First-principles data

| compound | case | method | remark | result |
|---|---|---|---|---|
| surface reaction CC(O)CC(CF$_2$)O* → CCCC(CF$_2$)O* + O* over η2-CuAl(001) (Al/Cu termination, b < c < a setting) | - | harmonic transition-state theory on rev-vdW-DF2 | this method missed its lab check on barriers; the surface itself rearranges | log10 of the forward rate constant in s⁻¹ (200 °C) 2.2; log10 of the forward rate constant in s⁻¹ (300 °C) 4.2; log10 of the forward rate constant in s⁻¹ (400 °C) 5.6; log10 of the backward rate constant in s⁻¹ (300 °C, per site at unit coverages) -3.2 |
| reaction Ni(PF$_3$)$_4$* → Ni(PF$_3$)$_3$* + PF$_3$* on Al/Ni-terminated NiAl(110) precovered with 1.8 CH$_3$CH(CH$_2$)CH$_3$ per nm² | supercell area of 1.64 nm² | harmonic transition-state theory on RPBE//rev-vdW-DF2 | only an estimate, as no saddle converged; may be too fast, as any rise to the separated fragments isn't counted; the reactant is unbound in this method, so this means little | log10 of the forward rate constant in s⁻¹ (200 °C) -12.4; log10 of the forward rate constant in s⁻¹ (300 °C) -7.9; log10 of the forward rate constant in s⁻¹ (400 °C) -4.7 |
| Al(CH$_3$)$_2$* → Al(CH$_3$)* + CH$_3$* on the Al/Rh-terminated RhAl(110) surface with 9.9 preadsorbed Al atoms/nm² | supercell area of 1.01 nm² | harmonic transition-state theory on rev-vdW-DF2 | this method missed its lab check on clean surfaces' barriers; the saddle is mainly another motion than the bond's breaking | log10 of the forward rate constant in s⁻¹ (200 °C) 12.6; log10 of the forward rate constant in s⁻¹ (300 °C) 12.6; log10 of the forward rate constant in s⁻¹ (400 °C) 12.6; log10 of the backward rate constant in s⁻¹ (300 °C, per site at unit coverages) 2.6 |
| reaction Rh(EtCp)(CO)2* → Rh(cyclo[C(CHCH3)CHCHCHCH])(CO)2* + H* on Rh(111) precovered with 10.2 H per nm² | supercell area of 1.57 nm² | harmonic transition-state theory on r2SCAN+rVV10//rev-vdW-DF2 | the same calculation in rev-vdW-DF2 missed its lab check on clean surfaces' barriers; the slab's lower magnetic state isn't used; may be too fast, as any rise to the separated fragments isn't counted | log10 of the forward rate constant in s⁻¹ (200 °C) 8.8; log10 of the forward rate constant in s⁻¹ (300 °C) 9.5; log10 of the forward rate constant in s⁻¹ (400 °C) 10.0; log10 of the reaction probability per collision from the gas (300 °C, if the layer doesn't block it) 0.0 |
| PCH$_3$* → CH$_3$* + P* on Cu(111) | - | harmonic transition-state theory on optB88-vdW//rev-vdW-DF2 | the same calculation in rev-vdW-DF2 missed its lab check on barriers | log10 of the forward rate constant in s⁻¹ (200 °C) 0.0; log10 of the forward rate constant in s⁻¹ (300 °C) 2.3; log10 of the forward rate constant in s⁻¹ (400 °C) 3.8; log10 of the backward rate constant in s⁻¹ (300 °C, per site at unit coverages) 8.1 |
| the reaction Ni(EtCp)2* → Ni(EtCp)* + (EtCp)* on Ni/Si-terminated NiSi(111) precovered with 5.2 Cl per nm² | 1.54 nm² cell | harmonic transition-state theory on optB88-vdW//rev-vdW-DF2 | the same calculation in rev-vdW-DF2 missed its lab check on clean surfaces' barriers; the layer rearranges into a higher form than its reference, and a lower one may exist; the search may have missed a lower arrangement of the layer; a lower path may have been missed; DFT didn't follow the whole path; the saddle is mainly another motion than the bond's breaking; may be too fast, as any rise to the separated fragments isn't counted | log10 of the forward rate constant in s⁻¹ (200 °C) 0.7; log10 of the forward rate constant in s⁻¹ (300 °C) 2.7; log10 of the forward rate constant in s⁻¹ (400 °C) 4.1 |
| fluorine transfer from adsorbed SiFCH3 to the Si-terminated HfSi(210) surface (b < c < a setting) to form adsorbed SiCH3 | - | harmonic transition-state theory on RPBE//rev-vdW-DF2 | - | log10 of the forward rate constant in s⁻¹ (200 °C) 11.7; log10 of the forward rate constant in s⁻¹ (300 °C) 11.9; log10 of the forward rate constant in s⁻¹ (400 °C) 12.1; log10 of the backward rate constant in s⁻¹ (300 °C, per site at unit coverages) 11.3 |
| surface reaction SiH$_3$N(CH$_3$)$_2$_ad → SiH$_2$N(CH$_3$)$_2$_ad + H_ad on Si-terminated Mo$_3$Si(110) in the presence of 8.9 coadsorbed Cl per nm² | supercell area of 1.35 nm² | harmonic transition-state theory on optB88-vdW//rev-vdW-DF2 | the same calculation in rev-vdW-DF2 missed its lab check on clean surfaces' barriers; the layer rearranges into a higher form than its reference, and a lower one may exist; may be too fast, as any rise to the separated fragments isn't counted | log10 of the forward rate constant in s⁻¹ (200 °C) -8.2; log10 of the forward rate constant in s⁻¹ (300 °C) -4.8; log10 of the forward rate constant in s⁻¹ (400 °C) -2.5; log10 of the reaction probability per collision from the gas (300 °C, if the layer doesn't block it) -16.7 |
| dissociation of BHN(C(CH$_3$)(NCH$_3$))(CH$_3$)* into Me-amd* and BH* on Ru(10$\bar{1}$1) | Me-amd: N,N'-dimethylacetamidinate | harmonic transition-state theory on rev-vdW-DF2 | this method missed its lab check on barriers | log10 of the forward rate constant in s⁻¹ (200 °C) 2.9; log10 of the forward rate constant in s⁻¹ (300 °C) 4.9; log10 of the forward rate constant in s⁻¹ (400 °C) 6.3; log10 of the backward rate constant in s⁻¹ (300 °C, per site at unit coverages) 3.6 |
| Rh(CH$_2$CHCH$_2$)(CO)(ad) → Rh(CH$_2$CHCH$_2$)(ad) + CO(ad) on RhSi(011) (MnP prototype, axis lengths b < a < c, Si-terminated) with Si precoverage 15.2 nm⁻² | supercell area of 1.58 nm² | harmonic transition-state theory on optB88-vdW//rev-vdW-DF2 | the same calculation in rev-vdW-DF2 missed its lab check on clean surfaces' barriers; the surface itself rearranges | log10 of the forward rate constant in s⁻¹ (200 °C) 10.2; log10 of the forward rate constant in s⁻¹ (300 °C) 10.8; log10 of the forward rate constant in s⁻¹ (400 °C) 11.3; log10 of the backward rate constant in s⁻¹ (300 °C, per site at unit coverages) 9.3 |
| CO$_2$ dissociation to CO + O on Ir(211) with 9.1 preadsorbed CO per nm² | supercell area of 1.09 nm² | harmonic transition-state theory on optB88-vdW//rev-vdW-DF2 | the same calculation in rev-vdW-DF2 missed its lab check on clean surfaces' barriers | log10 of the forward rate constant in s⁻¹ (200 °C) -1.0; log10 of the forward rate constant in s⁻¹ (300 °C) 1.1; log10 of the forward rate constant in s⁻¹ (400 °C) 2.5; log10 of the backward rate constant in s⁻¹ (300 °C, per site at unit coverages) 6.2; log10 of the reaction probability per collision from the gas (300 °C, if the layer doesn't block it) -11.2 |
| AlH(CH$_3$)$_2$Cl(a) → Al(CH$_3$)$_2$Cl(a) + H(a) on the Al-terminated (10$\bar{1}$1) face of Ni$_2$Al$_3$ | - | harmonic transition-state theory on rev-vdW-DF2 | this method missed its lab check on barriers | log10 of the forward rate constant in s⁻¹ (200 °C) 9.5; log10 of the forward rate constant in s⁻¹ (300 °C) 10.1; log10 of the forward rate constant in s⁻¹ (400 °C) 10.5; log10 of the backward rate constant in s⁻¹ (300 °C, per site at unit coverages) 10.1 |